First-principles data

HSE run on CsKTl2Cl4 [I4/mmm] finished: computed energy gap = 3.20 eV